First-principles data

Q: What does HISS give for the (0001) face of rhombohedral Ga4Mn3 in No. 166 (19.5 Å film)?
A: The calculated electronic band gap is 0.0 eV.